[r2SCAN] iridium monosilicide on silicon(001), with segregated Au: interface energy = 1.16 J m-2
[r²SCAN+rVV10] single-layer MoSi2N4 in contact with zirconium silicon sulfide: unrelaxed separation energy per unit area = 0.313 J m-2, height of the monolayer above the substrate surface = 3.265 Å, contact work function = 4.842 eV, shift of the vacuum level caused by the 2D overlayer = -0.081 eV